First-principles data

Within harmonic transition-state theory on rev-vdW-DF2, ZnCl2(ads) → ZnCl(ads) + Cl(ads) on Ru(0001) at a Zn precoverage of 15.7 nm⁻² (periodic surface cell of 1.02 square nanometres) (remark: this method missed its lab check on clean surfaces' barriers) is found to have a log10 of the forward rate constant in s⁻¹ at 200 °C of 12.0, a log10 of the forward rate constant in s⁻¹ at 300 °C of 12.1, a log10 of the forward rate constant in s⁻¹ at 400 °C of 12.1, a log10 kb (s⁻¹ per site, unit coverages) at 300 °C of 10.8 and a log10 γ at 300 °C, γ = reaction probability per gas-surface collision of 0.0. the reaction RuCp2* → Ru(cyclo[CCHCHCHCH])(Cp)* + H* on Al-terminated RuAl(100) precovered with 6.2 CH3 per nm² (1.61 nm² cell) was studied in harmonic transition-state theory on RPBE//rev-vdW-DF2 (remark: may be too fast, as any rise to the separated fragments isn't counted; the reactant is unbound in this method, so this means little), where its log10 of the forward rate constant in s⁻¹ at 200 °C equals -4.2, its log10 of the forward rate constant in s⁻¹ at 300 °C equals -1.3 and its log10 of the forward rate constant in s⁻¹ at 400 °C equals 0.8.